Simulation summary

Task: estimate the r2SCAN+rVV10 result for pseudomorphic Ti on Al(111).
Answer: biaxial coherency strain relative to the film's own unstrained hexagonal close-packed (0001) plane (positive in tension) -3.7 %

Task: estimate the transition-state theory on optB88-vdW//r2SCAN+rVV10 (no better than guessing on published processes) result for the initial uptake of bis(ethylcyclopentadienyl)ruthenium after the inhibitor trimethoxy(propyl)silane (100 Pa; a layer with a one-molecule gap in each cell wherever it stays) on bare Ru(0001) versus amorphous Si3N4 with 4.3 NH2 and 4.3 NH per nm² (precursor at 10 Pa) (remark: r2SCAN+rVV10 missed its lab check on sticking probabilities; first steps on ideal surfaces, not a film's selectivity; one patch of a glass that a learned potential made; the slab has a lower form; this approach missed its lab check on selectivity; uptake on Si3N4 is rough).
Answer: log10[uptake rate on Ru(0001) / uptake rate on Si3N4] at 150 °C 20.4, log10[uptake rate on Ru(0001) / uptake rate on Si3N4] at 250 °C 17.5 and log10[uptake rate on Ru(0001) / uptake rate on Si3N4] at 350 °C 15.5

Task: estimate the DD-PBE0 on r2SCAN+rVV10 geometries result for rutile TiO2 with 1 Ti replaced by Al and 1 interstitial hydrogen in a supercell of 8 formula units (epitaxial (001) film at a biaxial strain of +2%, most stable of the arrangements tested, P1 structure) (remark: not checked against measurements).
Answer: theoretical electronic band gap 3.57 eV

Task: estimate the HSE06-D3(BJ)//r2SCAN+rVV10 result for the reaction Cu* + TMEDA(g) → Cu(TMEDA)* (TMEDA = tetramethylethylenediamine) at a top Cu atom (originally bonded to 4 Cl) on (001) facet of CuCl2 (periodic surface cell, 1.67 nm² in area) (remark: not checked against measurements; a lower magnetic state may exist; a state may be metastable; its electronic state is in doubt).
Answer: energy of reaction for ligand uptake -0.68 eV

Task: estimate the transition-state theory on HSE06-D3(BJ)//r2SCAN+rVV10 result for the reaction [C4H12NSi]* + Mo(PhEt)2 → [C4H12NSi]Mo(PhEt)* + PhEt (Mo(PhEt)2 = bis(ethylbenzene)molybdenum) at a full inhibitor layer of bis(dimethylamino)dimethylsilane (bound by SiMe2(NMe2)2 + H* → SiC4H12N* + C2H7N; 2.1 per nm²) on amorphous SiO2 with 4.1 OH per nm² (1.45 nm² cell, gas at 10 Pa) (remark: not checked against measurements; from a constrained structure, not a true saddle; one patch of a glass that a learned potential made; the slab has a lower form; with estimated vibrations).
Answer: log10 of the site-normalised net rate (s⁻¹) at 150 °C, parallel reactions not considered -19.3, log10 of the site-normalised net rate (s⁻¹) at 250 °C, parallel reactions not considered -15.7 and log10 of the site-normalised net rate (s⁻¹) at 350 °C, parallel reactions not considered -13.4

Task: estimate the r2SCAN ΔSCF on r2SCAN+rVV10 geometries result for a surface Si atom (bonded to H, 3 Co and 3 Si; 0.1 Å below the adsorbate-free surface's top heavy atom) beside reacted SiH3(NiPr2) (split into C6H16NSi (on Co and Si) and H (on Co and Si)) on clean CoSi2(111) surface with Si–Co–Si trilayer termination (at a coverage of 0.91/nm²) (remark: its lab check passed, but had no case like this; other products may be lower).
Answer: binding energy E_b of the silicon 2p3/2 level with respect to the Fermi energy after calibration to one experimental line 99.10 eV, Si 2p3/2 BE shift from the substrate signal -0.29 eV, initial-state Si 2p3/2 chemical shift referenced to the substrate signal -0.15 eV and final-state component of the Si 2p3/2 CLS (referenced to the substrate line) -0.14 eV

Q: What does PBE0-D3(BJ)//ωB97X-D3(BJ) give for the gas-phase ligand exchange Ni(CH2CHCH2)Cp + SiH3N(CH3)2 → Ni(N(CH3)2)Cp + SiH3CH2CHCH2 (remark: not checked against measurements)?
A: The activation enthalpy at 298 K relative to the separated reactants on the triplet surface is 100.1 kJ/mol.

Q: What does PBE0-D3(BJ)//ωB97X-D3(BJ) give for the gas-phase dissociation Pt(CO)2(PF3) → Pt(CO)2 + PF3 (remark: not checked against measurements)?
A: The bond dissociation energy at 0 K is 1.13 eV.

Q: What does DFT (PBEsol) give for the band of the wag of AsH2 bonded to Ge (one mode per cell) at the reacting site after the step AsH3(g) → AsH2* + H* (at neighbouring atoms of two dimers in one row (bare Ge and bare Ge)) on (2×1) reconstruction of clean Si(001) (computational cell 2.4 nm² in area) (remark: not checked against measurements; the product may have lower forms; rough, from few k-points)?
A: The infrared intensity per cell, sum of the two in-plane polarizations is 84 km/mol.

Task: estimate the LAK on r2SCAN geometries result for a Ga atom (bonded to 5 O at 1.87 to 2.13 Å) (the lower in coupling of 2 such) in a-InGaZnO4 cooled at a rate of 3 × 10¹² K/s (defect-free quenched configuration #3) (remark: such values missed their lab check; a learned potential made the glass).
Answer: NQCC C_Q for Ga-71 -15.8 MHz

Task: estimate the r2SCAN-D4//ωB97X-D3(BJ) result for the gas-phase dissociation IrH(chd) → Ir(chd) + H (chd: 1,3-cyclohexadiene) (remark: not checked against measurements).
Answer: bond dissociation energy at 0 K 3.72 eV

Q: What does CCSD(T)//ωB97X-D3(BJ) give for the ion-pair process e⁻ + AlCl2(PH3) → [AlCl2]⁻ + [PH3]⁺ + e⁻ (gas phase) (remark: not checked against measurements)?
A: The 0 K thermochemical limit for the reaction is 7.98 eV.